First-principles data

We ran PBEsol on HSE06 geometries on a complex of substitutional Zr on the Hf site and a native O interstitial in monoclinic HfO$_{2}$ (space group P2$_{1}$/c) (charge +1, spin 1/2, about C1 symmetry, nucleus: O with 3 Hf at 2.05 to 2.13 Å and 1 O at 2.29 Å, 2.29 Å from the atom with the most spin) (remark: this charge is never the stable one) and found that its Fermi contact hyperfine coupling a$_{iso}$ of ¹⁷O is -17.8 MHz, its electron–nuclear dipolar coupling constant T for ¹⁷O (A∥ = A$_{iso}$ + 2T) is -18.8 MHz, its C$_{Q}$(¹⁷O) is 1.13 MHz and its net unpaired spin inside the atomic Voronoi polyhedron is 0.117 electrons.
We ran HSE on a complex of substitutional N on the O site and substitutional Ti on the Hf site in HfSiO$_{4}$ (space group I4$_{1}$/amd) (charge 0, spin 1/2, about Cs symmetry, nucleus: O with 1 Si at 1.62 Å and 2 Hf at 2.11 to 2.26 Å, 2.84 Å from the atom with the most spin, mean of 2 alike) and found that its Fermi contact hyperfine coupling a$_{iso}$ of ¹⁷O is -1.83 MHz, its electron–nuclear dipolar coupling constant T for ¹⁷O (A∥ = A$_{iso}$ + 2T) is -2.41 MHz, its net unpaired spin inside the atomic Voronoi polyhedron is 0.012 electrons and its integrated p spin density inside the atomic PAW sphere is 0.010 electrons.
When a complex of substitutional Cl on the O site and substitutional Ga on the Al site in alpha-Al$_{2}$O$_{3}$ (space group R$\bar{3}$c) (charge 0, spin 1/2, about C1 symmetry, nucleus: O with 3 Al at 1.81 to 1.90 Å and 1 Ga at 2.03 Å, 2.03 Å from the atom with the most spin) is calculated with HSE (remark: this charge is never the stable one), the Fermi contact hyperfine coupling a$_{iso}$ of ¹⁷O is -152 MHz, the electron–nuclear dipolar coupling constant T for ¹⁷O (A∥ = A$_{iso}$ + 2T) is -18.2 MHz, the net unpaired spin inside the atomic Voronoi polyhedron is 0.116 electrons, the s-orbital spin population in the atom's PAW sphere is 0.016 electrons and the integrated p spin density inside the atomic PAW sphere is 0.085 electrons.
When a complex of substitutional Zr on the Si site and an interstitial Na atom in α-quartz SiO$_{2}$ (space group P3$_{2}$21) (charge 0, spin 1/2, about C1 symmetry, nucleus: O with 1 Si at 1.59 Å, 1 Zr at 2.06 Å and 1 Na at 2.25 Å, 2.06 Å from the atom with the most spin) is calculated with HSE (remark: this charge is never the stable one), the Fermi contact hyperfine coupling a$_{iso}$ of ¹⁷O is -2.44 MHz, the electron–nuclear dipolar coupling constant T for ¹⁷O (A∥ = A$_{iso}$ + 2T) is -3.56 MHz, the C$_{Q}$(¹⁷O) is -2.88 MHz, the η is 0.44, the net unpaired spin inside the atomic Voronoi polyhedron is 0.054 electrons and the integrated p spin density inside the atomic PAW sphere is 0.010 electrons.